With DFT (r2SCAN), we obtain for Bi2Ti6P (P-62m) a shear modulus of 49 GPa and an E of 130 GPa.
With DFT (r2SCAN), we obtain for ReTaTi4 (C2/m) a shear modulus of 68 GPa and an E of 178 GPa.